Simulation summary

[r²SCAN-D4//ωB97X-D3(BJ)] gaseous Hf(GeH3)(NMe2)3, name: tris(dimethylamido)(germyl)hafnium (remark: not checked against measurements; the ion is at best metastable): anion VDE = 0.64 eV
[r²SCAN+rVV10] HNMe2 adsorbed on diamond(111), with one H on each top C atom, molecularly adsorbed at 1.14 per nm²: deformation energy of the substrate = 0.00 eV, adsorbate strain energy (distortion/interaction analysis) = 0.00 eV, interaction energy of the deformed adsorbate and surface = -0.29 eV, non-local dispersion part of the adsorption energy = -0.21 eV